Calculated properties

We ran HSE06 hybrid DFT on a (10-10) film of LuAgSn (about 8 Å thick) and found that its calculated E_gap is 0.00 eV.
We ran HISS+SOC on the (100) surface of BaBiS2F (space group No. 129) (10.5 Å thin film) and found that its calculated E_gap is 0.16 eV.
We ran SG4 on Zr4Ag3AuZn8 (space group Imm2) and found that its calculated E_gap is 0.00 eV.
We ran GLLB-SC on Ba2CdAs2 (space group No. 72) and found that its calculated E_gap is 1.76 eV.
When a slab cut parallel to the (100) plane of Y2Mo2Ge2C (ca. 9 Å thick, in the ordered crystal's own setting) is calculated with HSE06 hybrid DFT, the calculated E_gap is 0.00 eV.
Experimentally, bulk CaF2 (fluorite, Fm-3m) has a band gap of 12.0 eV. We ran HSE06 hybrid DFT on the (311) surface of α-CaF2 (8.2 Å thin film) and found that its calculated E_gap is 7.27 eV.
When the (001) surface of Sc2Ti2Sn2N (space group I4/mmm) (7.4 Å film) is calculated with r2SCAN meta-GGA, the calculated E_gap is 0.00 eV.
When the (001) surface of ZrCo4P2 (space group No. 136) (7.0 Å thin film) is calculated with r2SCAN meta-GGA, the calculated E_gap is 0.00 eV.
We ran HSE06 hybrid DFT on a slab cut parallel to the (001) plane of Ra2AuO3 (~13 Å thick, indexed on the ordered crystal's axes, outermost Ra replaced by Sr) and found that its calculated E_gap is 0.00 eV.
When the (100) surface of Ca4PbTe5 (space group I4/mmm) (6.7 Å film) is calculated with HSE06 hybrid DFT, the calculated E_gap is 0.33 eV.
When the (010) surface of ordered Cd0.4Zn0.6S (space group No. 8) (5.8 Å thin film) is calculated with HISS, the calculated E_gap is 3.61 eV.
When PdCoGe (space group No. 129) is calculated with DFT-LDA, the calculated E_gap is 0.00 eV.
We ran HISS on the (10-10) surface of MgZn5Se4Te2 (space group No. 157) (12.4 Å thin film) and found that its calculated E_gap is 3.21 eV.
When ordered In0.5Ga0.5P0.75As0.25 (space group No. 156) is calculated with mBEEF, the calculated E_gap is 0.63 eV.
When the (010) surface of Sr2Cu (space group No. 62) (4.3 Å thin film) is calculated with HSE06 hybrid DFT, the calculated E_gap is 0.00 eV.
When the (010) surface of Ba2ThAg2Se5 (space group C2/m) (4.3 Å film) is calculated with HSE06 hybrid DFT, the calculated E_gap is 2.80 eV.
We ran HSE06 hybrid DFT on the (100) surface of In5GaAs2Sb4 (space group No. 5) (20.1 Å thin film) and found that its calculated E_gap is 0.56 eV.
We ran HSE06 hybrid DFT on the (100) surface of RuZn3 (space group No. 139) (5.6 Å thin film) and found that its calculated E_gap is 0.00 eV.
In experiments on bulk Si (diamond, Fd-3m), the band gap is 1.17 eV. We ran LAK on the (311) surface of Si (6.6 Å thick hydrogen-passivated film) and found that its calculated E_gap is 2.39 eV.
We ran HSE12s on MnIrCoPb (space group Imm2) and found that its calculated E_gap is 0.00 eV.
We ran B1WC on FeRu3Al12 (space group Amm2) and found that its calculated E_gap is 0.68 eV.
When the (100) surface of SrRuSi3 (space group I4mm) (8.4 Å film) is calculated with HSE06 hybrid DFT, the calculated E_gap is 0.00 eV.
We ran r2SCAN+D3(BJ) on a 2D sheet of ordered MoS0.6Se1.4 (space group No. 8) (number of layers: 2) and found that its calculated E_gap is 1.26 eV.
When the (010) surface of TiRh2 (space group Cmmm) (11.8 Å film) is calculated with HISS+SOC, the calculated E_gap is 0.00 eV.
When the (010) surface of FeIr4Rh3 (space group C2/m) (5.4 Å film) is calculated with DFT (PBEsol), the calculated E_gap is 0.00 eV.
We ran SG4 on Ta2NbMo5 (space group No. 139) and found that its calculated E_gap is 0.00 eV.
When the (110) surface of MgPtCuIn (space group No. 216) (9.0 Å thin film) is calculated with HSE06 hybrid DFT, the calculated E_gap is 0.00 eV.
We ran HSE06 hybrid DFT on Mn5PtC2 (space group Immm) and found that its calculated E_gap is 0.00 eV.
We ran HSE06 hybrid DFT on the (110) surface of MgScZnIn (space group F-43m) (12.0 Å film) and found that its calculated E_gap is 0.00 eV.
We ran HSE06 hybrid DFT on NaAgZnSnS4 (space group No. 82) and found that its calculated E_gap is 2.09 eV.
We ran HSEsol on the (001) surface of Hf2Zr3C2N3 (space group I4/mmm) (11.4 Å film) and found that its calculated E_gap is 0.00 eV.
We ran HSE03 on ordered Cd0.6Hg0.4S0.4Te0.6 (space group No. 8) and found that its calculated E_gap is 0.42 eV.